Computed values

According to PBEsol ΔSCF on r2SCAN geometries, the H-Y pair (H_i–Y_Al) in α-aluminum(III) oxide (R-3c) (charge -1, atom: Y with 1 H at 1.83 Å and 6 O at 2.10 to 2.27 Å, part of the defect) (remark: such values missed their lab check, which had only other elements) has a ΔEB(Y 3d) relative to Y_Al (q = 0) of -1.51 eV.